Computed values

compound & symmetry & case & functional & remark & result \\
\hline
O_i near the a-HfO$_2$/a-Al$_2$O$_3$ interface & - & 0.9 Å into the amorphous Al2O3 from interface 2, bonded to 2 O at charge +2, bonded to 2 Al + 2 Hf at charge -2 & r²SCAN & one site in one model; one charge is only metastable; the glass itself may hold the carrier; its depth differs with its charge; the same calculation in HSE06 missed its lab check & transition level above valence band of amorphous HfO2 (+2/+1) 0.16 eV \\
free-standing 1T-HfSe$_2$ monolayer with Fe at the Hf site & - & - & rev-vdW-DF2 & a shallow level, mostly set by the cell's size; depends on the cell's size; such values missed their lab check & transition level above valence band (0/-1) 0.19 eV; transition level below conduction band (0/-1) 0.38 eV; transition level relative to the vacuum level (0/-1) -5.50 eV \\
hydroxylated rutile SnO$_2$(110) at terminal and bridging OH coverages of 4.7 and 4.7 per nm² & - & reaction O-H* + Ga(NMe2)3 → O-Ga(NMe2)2* + HNMe2 (first ligand exchange), 1.29 nm² cell & RPBE//r²SCAN+rVV10 & r2SCAN+rVV10 missed its lab check on barriers; no saddle was found; sensitive to the slab's thickness; the barrier from the intact adsorbed state is unknown; the path ends above the lowest product, and the step's own rise may be far lower & overall barrier (largest rise from any state to a later one, desorption included) 0.76 eV \\
C2/m β-Ga$_2$O$_3$ with 1.11% Se substitution on the O sublattice (6.3×10²⁰ dopants/cm³) & - & periodic array of neutral dopants, site beside 3 Ga (1 of them tetrahedral), at the undoped r2SCAN lattice, no spin-orbit coupling & r²SCAN & not checked against measurements & shift of the valence band edge on doping (aligned at the host's cores) -0.050 eV; spectral weight kept by the valence band edge 82 %; share of the valence band edge on Se 0.8 %; shift of the conduction band edge on doping (aligned at the host's cores) 0.060 eV; spectral weight kept by the conduction band edge 98 %; share of the conduction band edge on Se 0.7 % \\
amorphous HfO2 on monolayer WS2 & - & O atom (bonded to 3 Hf at 1.99 to 2.12 Å; 3.9 Å from the defect's centre; 3.3 Å into the amorphous HfO2 from the interface) at an O vacancy (charge +2; 2.1 Å into the amorphous HfO2 from the interface) in a stack & PBEsol ΔSCF on HSE06+D3(BJ) geometries & atoms' shifts narrowly missed their lab check; one small model of the interface; includes a wider rearrangement of the stack & core-level O 1s binding-energy shift (relative to the same atom without the defect) 0.96 eV; initial-state part of the O 1s shift (relative to the same atom without the defect) 0.88 eV; final-state (screening) part of the O 1s shift (relative to the same atom without the defect) 0.08 eV \\
pristine Ir(111) slab & - & band of the Mo-Cl stretch of Cl bonded to Mo (one mode per cell) at the reacting site after the step MoOCl4 → MoOCl3* + Cl*, 1.0 nm² cell & r²SCAN+rVV10 & the product may have lower forms & mean length of the stretching bonds 2.287 Å; Cartesian force constant between the bond's two atoms (along the bond) 12.3 eV/Å²; share of the named motion in the band 78 % \\
AlN(0001) with 0.75 F per top-layer Al atom & - & C atom (bonded to 3 H and C; C-C 1.55 Å) of intact adsorbed ZnEt2, coverage 1.00 per nm² & PBEsol ΔSCF on r²SCAN+rVV10 geometries & its lab check passed, but had no case like this; the slab has an unscreened polarization field; the slab's own field lowers the top's lines by roughly 0.55 eV against the substrate's; at best metastable, as a reacted form is lower; a bond of the surface opens & core-level C 1s binding energy (from the vacuum level of the adsorbate-free surface, calibrated to one measured line) 291.40 eV \\
polar orthorhombic (Pca21) HfO$_2$ with Sc on 6.25% of the cation sites and V on 6.25% of the cation sites & - & stress-free, one quasi-random Hf28Sc2V2O64 cell, uniform polarization reversal with the polar and spacer layers swapping roles & r²SCAN+rVV10 & this method missed its lab check; another path to the same state is lower; real films switch at far lower fields & intrinsic coercive field from the path's steepest slope (forward) 11.6 MV/cm; intrinsic coercive field from the path's steepest slope (backward) 11.4 MV/cm \\
rhombohedral lanthanum aluminate & R$\bar{3}$c & cobalt substitutional on aluminum, in its lowest form at each charge & DD-r²SCAN & rough, as the host's stress is far from linear; a doubtful electronic state; not checked against measurements & pressure coefficient of the transition level's height above the valence band (+1/0) 9 meV/GPa; pressure coefficient of the transition level's depth below the conduction band (+1/0) -17 meV/GPa \\
gaseous Te(SiMe3)2 & - & name: bis(trimethylsilyl)tellurium & G0W0@ωB97X-D3(BJ)//ωB97X-D3(BJ) & not checked against measurements & binding energy of occupied level 8 (counted from the highest, with levels of like energy grouped) 14.3 eV; binding energy of occupied level 9 (counted from the highest, with levels of like energy grouped) 14.7 eV; binding energy of occupied level 10 (counted from the highest, with levels of like energy grouped) 15.1 eV; binding energy of occupied level 11 (counted from the highest, with levels of like energy grouped) 15.7 eV; binding energy of occupied level 12 (counted from the highest, with levels of like energy grouped) 18.7 eV; binding energy of occupied level 13 (counted from the highest, with levels of like energy grouped) 22.1 eV \\
gaseous MoO2EtCl & - & name: chloro(ethyl)dioxomolybdenum & binary-encounter-Bethe (BEB) theory on G0W0 levels//ωB97X-D3(BJ) & not checked against measurements & total electron-impact ionization cross section at 100 eV 16.2 Å²; total electron-impact ionization cross section at 200 eV 13.2 Å²; total electron-impact ionization cross section at 500 eV 7.93 Å²; total electron-impact ionization cross section at 1000 eV 4.85 Å² \\
C1 N1 Ti2 & I4$_1$/amd & diffusion of the Ta$_{\mathrm{Ti}}$-V$_{\mathrm{Ti}}$ complex, an ordered alloy & optB86b-vdW on r²SCAN geometries & not checked against measurements & solute-vacancy binding energy (positive if they attract) 0.24 eV \\
a-GaZnO (Ga:Zn = 2:1) & - & O atom (bonded to 2 Ga and 1 Zn; 2.71 Å from the defect) at interstitial H (charge -1; as a hydroxyl; nearest metals Ga at 2.4 Å, Ga at 2.6 Å, Ga at 2.8 Å, Ga at 2.9 Å and Ga at 3.1 Å) & r²SCAN & such values missed their lab check; a learned potential made the glass; metals trap two of the electrons & quadrupole coupling C_Q of ¹⁷O 5.21 MHz; field-gradient asymmetry η 0.68 \\
the aqueous cleavage of the Si-Ge bond of SiH2(OH)-GeH3 (a cluster model of SiGe) by water (helped by H3PO4) & - & 3 further explicit waters, etchant at 1 mol/L, an alternative to the lowest path found, associative path & ωB97M-V/C-PCM//B3LYP-D4 & this method missed its lab check; ωB97M-V's barriers for Ge and SiGe are far above those from measured etch rates & Gibbs energy barrier at 25 °C (largest rise from the reactants or any minimum reached first) 110.6 kJ/mol \\
amorphous Ta2O5 with 4.7 OH per nm² & - & surface O atom (bonded to Ta, and to Zr of the adsorbate; 0.4 Å below the adsorbate-free surface's top heavy atom) beside the adsorbed product of the step O-H* + ZrCp(NMe2)3 → O-Zr(C5H5)(NMe2)2* + HNMe2, coverage 0.79 per nm² & HSE06 ΔSCF on r²SCAN+rVV10 geometries & its lab check passed, but had no case like this; one small patch, and a learned potential made the glass; the surface is metastable, as it has a lower form; the product may have lower forms & core-level O 1s binding energy (from the vacuum level of the adsorbate-free surface, calibrated to one measured line) 535.56 eV; core-level O 1s binding-energy shift (relative to the substrate's own line) 0.25 eV \\
SiH(OH)$_2$-SiH$_3$ silicon model cluster with its Si-Si bond oxidized by CH3C(O)OOH + HF in aqueous solution & - & 3 further explicit waters, etchant at 1 mol/L, its parts already together, multistep oxidation & LC-ωPBE-D3(BJ)/SMD//B3LYP-D4 & this method missed its lab check; the change with temperature is unreliable & log10 of the Eyring rate per bond in s⁻¹ (80 °C, 1 mol/L of preassociated etchant) -1.2 \\
amorphous-phase Ga$_2$O$_3$ & - & O atom (neighbours Ga at 1.82 Å (which has 4 O), Ga at 1.93 Å (5 O), Ga at 1.95 Å (5 O)), defect-free, quenched sample 8, 1 eV broadening, energy scale calibrated to ZnO's measured peak & r²SCAN with a full core hole & not checked against measurements; a learned potential made the glass & peak cross-section of the O K-edge absorption (1st of 3 peaks) 1.14 Mb; peak cross-section of the O K-edge absorption (2nd of 3 peaks) 0.75 Mb; peak cross-section of the O K-edge absorption (3rd of 3 peaks) 0.54 Mb \\
α-cristobalite SiO$_2$(101) with 4.9 Q³ silanols/nm² & - & C atom (bonded to 3 H and C; one of 6 alike) of intact adsorbed Al(NEt2)3, coverage 0.61 per nm² & HSE06 ΔSCF on r²SCAN+rVV10 geometries & not checked against measurements; at best metastable, as a reacted form is lower & core-level C 1s binding-energy shift (relative to C bonded to 3 H and C in gaseous Al(NEt2)3) -0.21 eV \\
GaN(10$\bar{1}$0) (clean surface) & - & O atom (bonded to H and C, and to Ga of the surface; donating an H bond to N) of intact adsorbed iPrOH, coverage 1.01 per nm² & HSE06 ΔSCF on r²SCAN+rVV10 geometries & its lab check passed, but had no case like this; at best metastable, as a reacted form is lower & core-level O 1s binding energy (from the vacuum level of the adsorbate-free surface, calibrated to one measured line) 537.45 eV \\
loss of one H atom from adsorbed CH$_3$CH$_2$OH to the Ru(0001) surface, leaving CH$_3$CHOH* and H*, at a PF$_3$ precoverage of 2.9 per nm² & - & 1.02 nm² cell & RPBE//rev-vdW-DF2 & - & activation barrier from the adsorbed reactant 0.85 eV; reverse activation barrier from the separately adsorbed products 0.68 eV; energy of the transition state less that on the clean surface, both relative to the gas 0.02 eV \\
diffusion of the substitutional Ag–Al-vacancy pair along the Σ3 (111)[1$\bar{1}$0] STGB of CsCl-type IrAl & - & - & PBEsol & not checked against measurements & segregation energy from the same defect in bulk IrAl (negative if bound) 1.09 eV \\
one additional F atom incorporated in an amorphous W$_{36}$Si$_{14}$N$_{50}$ matrix & - & in one cell, at the highest saddle of the easiest endless path, with nearby atoms Si 1.76, W 2.05, N 2.25 Å away, without zero-point energy & PBEsol on rescaled r²SCAN geometries & not checked against measurements; the glass itself settled at a site, which makes this unsure; a most stable site has a host atom moved to another place, and a lower one may have been missed; for H in metallic glasses such barriers are mostly above the measured ones; a learned potential made the glass & activation energy of diffusion 3.92 eV \\
amorphous In-Ga-Zn oxide (In:Ga:Zn = 5:1:3) & - & defect-free & r²SCAN ΔSCF & such values missed their lab check; a learned potential made the glass & change in the mean binding-energy difference O 1s less In 3d (relative to crystalline In2O3, highest of 6 quenched samples) 0.10 eV; scatter (1σ) of the change in the mean binding-energy difference O 1s less In 3d (over 6 quenched samples) 0.05 eV; change in the mean binding-energy difference O 1s less Zn 2p (relative to crystalline ZnO, mean over 6 quenched samples) -0.47 eV; change in the mean binding-energy difference O 1s less Zn 2p (relative to crystalline ZnO, lowest of 6 quenched samples) -0.59 eV; change in the mean binding-energy difference O 1s less Zn 2p (relative to crystalline ZnO, highest of 6 quenched samples) -0.39 eV; scatter (1σ) of the change in the mean binding-energy difference O 1s less Zn 2p (over 6 quenched samples) 0.09 eV \\
clean rutile GeO$_2$(110) & - & ordered monolayer of the carboxylic acid C5H10O2 (R-COOH → RCOO* + H*, R = butyl, H* on a surface anion) & optB88-vdW on rev-vdW-DF2 geometries & this kind of calculation missed its lab check; sensitive to the slab's thickness; at one density or more, protons moved, so the layer isn't quite the equation's product & packing density with the lowest energy per molecule (out of 2.8, 3.74 and 4.2) 2.80 molecules/nm² \\
HfO2 on Si(001) & - & O atom (bonded to 3 Hf at 2.03 to 2.27 Å; 4.6 Å from the defect's centre; 3.3 Å into the amorphous HfO2 from the interface) at an O vacancy with added H (charge +1; 1.7 Å into the amorphous HfO2 from the interface) in a stack & HSE06 ΔSCF & atoms' shifts narrowly missed their lab check; one small model of the interface; atoms move off their sites; the passivant doesn't stay bonded at the defect & core-level O 1s binding-energy shift (relative to the same atom without the defect) 0.37 eV \\
NaCl-type SrO with 4 Ba substituted for Sr per 16 formula units & - & one quasi-random cell, stress-free & HSE06 on r²SCAN+rVV10 geometries & not checked against measurements & energy relative to 0.75 rock-salt SrO + 0.25 rock-salt BaO 43.0 meV per formula unit \\
aqueous conversion of [CuF3(H2O)3] (octahedral, triplet) to [CuF3(H2O)2] (square pyramidal, singlet) & - & balanced by liquid water & PBE0-D3(BJ)/SMD//B3LYP-D4 with no outer waters & not checked against measurements & standard Gibbs energy change at 25 °C 20.2 kJ/mol \\
O diffusion along the coherent interface of Ir(111) with Ru(0001) & - & matched at 1:1 surface cells, rotated by 0°, Ru strained by 0.5% and 0.5% & PBEsol & the same calculation in r2SCAN missed its lab check; an idealized interface & segregation energy from its most stable site in bulk Ir (negative if bound) -0.79 eV \\
the gas-phase protolysis Ru(dmpd)2 + CH3OH → Ru(CH3O)(dmpd) + Hdmpd & - & Hdmpd: 2,4-dimethyl-1,3-pentadiene, dmpd: 2,4-dimethylpentadienyl & PW6B95-D3(BJ)//ωB97X-D3(BJ) & the same calculation in ωB97M-V missed its lab check on activation energies; the saddle lies below the separated products & activation enthalpy at 298 K (from separated reactants, singlet path) 68.7 kJ/mol \\
aqueous conversion of [Ti(C2H3O2)(H2O)5]²⁺ (pentagonal bipyramidal, doublet, ligand bound by 2 carboxyl O) to [Ti(C2H3O2)(H2O)5]²⁺ (octahedral, doublet, ligand bound by 1 carboxyl O) & - & ligand, in any protonation state: acetate & PBE0-D3(BJ)/SMD//B3LYP-D4 with no outer waters & not checked against measurements & standard Gibbs energy change at 25 °C -6.0 kJ/mol \\
unsupported 4-cation-layer slab model of the brookite TiO$_2$ (111) surface & - & indexed on a 9.2 × 5.4 × 5.1 Å cell, with 4 HF taken up on each face per 74 Å² cell & r²SCAN+rVV10 & not checked against measurements; sensitive to the arrangement of H; the k-mesh can miss a band edge & ionisation energy (mean of both faces) 8.21 eV; electron affinity (mean of both faces) 5.31 eV; theoretical band gap (counting any surface states) 2.9 eV \\
SiHCl$_3$* dissociation into SiCl$_3$* and H* on Si-terminated TaSi$_2$(10$\bar{1}$2) with 6.5 preadsorbed I atoms per nm² & - & 1.53 nm² cell & RPBE//rev-vdW-DF2 & the barrier may be too high, as the path starts above the reactants' lowest state; the surface itself rearranges; the layer rearranges into a higher form than its reference, and a lower one may exist; the search may have missed a lower arrangement of the layer & energy of the transition state relative to the gas-phase reactant 4.45 eV \\